Computed values

crystal & space group & method & remark & energy of mixing ΔE$_{mix}$ (reference states: InSbTe$_3$ and InSbSe$_3$, both in space group R3m) [meV/atom] \\
\hline
monoclinic ordered InSbTe$_{0.5}$Se$_{2.5}$ & Pm & HISS & doubtful: it includes the strain energy of another functional's geometry & 21.05 \\
In2Sb2Te5Se & Pm & BEEF-vdW & doubtful: the reference from which the result counts may be unsound & 2.693 \\
monoclinic ordered InSbTe$_{1.5}$Se$_{1.5}$ & Pm & BEEF-vdW & doubtful: the reference from which the result counts may be unsound & 13.62 \\